| Compound | Space group | Case | Theory | Result |
|---|---|---|---|---|
| ZrRhSb | F-43m | Ge on Sb's site | r2SCAN with HSE06 band edges | acceptor level (0/-) above E_v 0.03 eV; acceptor level (0/-) below E_c 1.51 eV |
| RbMgCl3 | P63/mmc | (10-10) surface, ending in half a plane of Rb2Cl2 over 2 Cl | r2SCAN+rVV10 | E_CBM − E_SS (lowest unoccupied surface state) 0.18 eV; half the trace of the surface stress tensor (tensile positive) 0.1 N/m |